Computed values

| Compound | Space group | System | Functional | Result |
|---|---|---|---|---|
| Cd2 Cu1 V1 | #123 | in the VCuGa₂ lattice | PBEsol+SOC | net magnetization 0.2 μ_B/atom |
| Co1 Ni1 Si2 | #11 | - | hybrid DFT (HSE06) | net magnetization 0.1 μ_B/atom |
| Au1 Ga1 Pd1 Pt1 | #99 | - | HSEsol | N(E) within ~0.2 eV of EF 0.225 states/eV per atom; mean Fermi speed 10.47 10⁵ m/s |
| Ta3Cr4 | I4/mmm | on the lattice of Ta3Nb4 | DFT-PBEsol | N(E) within ~0.2 eV of EF 1.154 states/eV per atom; spin polarization near the Fermi level -17.84 %; maximum atom-resolved spin moment 0.482 Bohr magnetons |
| Cs2SnF6 | Fm-3m | - | DFT-PBEsol | static dielectric constant 7 |
| Cl3 Cs1 In1 | #221 | - | DFT-PBEsol | E_f -1.5 eV per atom |
| In2AlBN4 | P-6m2 | - | DFT-PBEsol | N(E) within ~0.2 eV of EF 0.054 states/eV per atom |
| In2Al2BP5 | Cm | +1.2% biaxial strain in the (010) plane | r²SCAN+D4 | theoretical VBM–CBM gap 1.0 eV |
| Ag3 Cu1 Se2 | #166 | - | DFT (r2SCAN) | mean atomic volume 28 A^3/atom |
| Fe3 Ge1 | #221 | uniaxially strained by +2% along [001] | hybrid DFT (HSE06) | theoretical VBM–CBM gap 0.0 eV |
| PdAg5 | Cmmm | - | PET-OMat-S (machine-learned potential) | E_f 0.0 eV per atom |
| La1 Li1 Se2 | #166 | - | MACE-MPA-0+D3(BJ) (machine-learned potential) | mean atomic volume 25 A^3/atom |